Computed values

1. cubic GaAs, gallium-site calcium (Ca_Ga), charge -1: r2SCAN distance from Ca to As (the 4 nearest As) 2.73 Å, stretching force constant between Ca and As (the 4 nearest As) 6.0 eV/Å²